First-principles data

Task: estimate the transition-state theory on optB88-vdW//r2SCAN+rVV10 (no better than guessing on published processes) result for the initial uptake of (cyclopentadienyl)tris(dimethylamido)hafnium after the inhibitor 3-hexyne (100 Pa; a full layer wherever it stays) on bare Cu(111) versus amorphous SiO2 with 4.1 OH per nm² (precursor at 10 Pa) (remark: r2SCAN+rVV10 missed its lab check on sticking probabilities; first steps on ideal surfaces, not a film's selectivity; one patch of a glass that a learned potential made; the slab has a lower form; this approach missed its lab check on selectivity; uptake on Cu(111) is rough).
Answer: log10(R_Cu(111)/R_SiO₂) for uptake at 150 °C -0.1, log10(R_Cu(111)/R_SiO₂) for uptake at 250 °C -0.8 and log10(R_Cu(111)/R_SiO₂) for uptake at 350 °C -1.6